Calculated properties

cubic BN [F-43m, #216], chlorine at an interstitial site, most stable configuration on the diffusion path
functional: HSE06
remark: not checked against measurements
relaxation volume (charge state +1, electron reservoir at the VBM): 19.9 Å3
defect relaxation volume in charge state +1 at EF = E_CBM: 20.4 Å3

α-W, vacancy adjacent to substitutional silicon, most stable configuration on the diffusion path
functional: r²SCAN
remark: the same calculation in PBEsol missed its lab check
defect relaxation volume: -8.5 Å3